First-principles data

- SiH₃N(C(CH₃)(NCH₃))(CH₃)* → Me-amd* + SiH₃* on the Co/Si-terminated CoSi(100) surface, Me-amd: N,N'-dimethylacetamidinate: RPBE//rev-vdW-DF2 (remark: it probably has a faster way to split; only an estimate, as no saddle converged) activation energy from the adsorbed reactant 0.17 eV, E_TS − E(gas-phase reactant) -0.86 eV